Task: estimate the PBEsol result for GaAl3N4 (space group P-43m) (-0.75% biaxial strain in the (001) plane).
Answer: energy relative to the unstrained cell 1.126 meV/atom and mean in-plane stress, positive in tension -2.072 GPa

Q: What does PBEsol give for tetragonal Mg₂SiGeP₄ (space group No. 82)?
A: The elastic constant C13 is 61.09 GPa, the elastic constant C33 is 77.94 GPa, the elastic constant C44 is 46.88 GPa, the Poisson's ratio (Hill average) is 0.311, the longitudinal speed of sound in a polycrystal is 6.518 km/s and the transverse speed of sound in a polycrystal is 3.411 km/s.